Within r²SCAN, BaAu5 [P6/mmm] is found to have a density ρ of 13.96 g/cm3, a formation energy with respect to competing phases of -53 meV atom⁻¹, an E_coh of 3.68 eV atom⁻¹ and a DOS(E_F) of 0.48 per eV per atom. Ba2O4Tc [Pbam] was studied in HSE, where its net magnetic moment μ equals 0.0 Bohr magnetons per atom. Li2TaF7 [R3m] was studied in r²SCAN, where its volume per atom equals 16 Å3/atom. K2Ni3F9 [P-3m1] was studied in r²SCAN, where its heat of formation equals -2.4 eV atom⁻¹.